IrIn3 [P4_2/mnm] | r²SCAN | mass density: 9.91 g/cm^3 | formation energy with respect to competing phases: -21 meV atom⁻¹ | cohesion energy: 3.85 eV per atom | density of states at the Fermi energy: 0.19 per eV per atom
Hf16Al31 [Amm2], nonmagnetic calculation | r²SCAN | mass density: 7.52 g/cm^3 | cohesion energy: 5.02 eV per atom | density of states at the Fermi energy: 0.441 per eV per atom